Simulation summary

Formula & Space group & Theory & Remark & Highest phonon wavenumber at q = 0 (without LO–TO splitting) [1/cm] \\
\hline
C₇H₈O₂Te & P1̄ & MACE-MPA-0+D3(BJ) (machine-learned potential) & doubtful: it relaxed to a cell whose proportions differ from the given one's by over 8%; without LO-TO splitting & 3163 \\
Mo₃InC₂ & P6₃/mmc & PET-OMat-S (machine-learned potential) & without LO-TO splitting & 567 \\
Zn₂LaBiO₆ & R3̄ & MACE-MPA-0+D3(BJ) (machine-learned potential) & without LO-TO splitting & 606 \\
Co2PtAl3 & P4/mmm & SevenNet-l3i5 (machine-learned potential) & without LO-TO splitting & 364 \\
Mn₂N & P6₃/mmc & HISS & without LO-TO splitting & 662 \\
TiTaCo₃Ag & R3m & PET-OMat-S (machine-learned potential) & without LO-TO splitting & 368 \\
Cd₂Zn₅S₅Se₂ & R3m & Stillinger-Weber (force field) & without LO-TO splitting & 451 \\
GdCu₂P₂ & I4/mmm & SevenNet-l3i5 (machine-learned potential) & without LO-TO splitting & 338 \\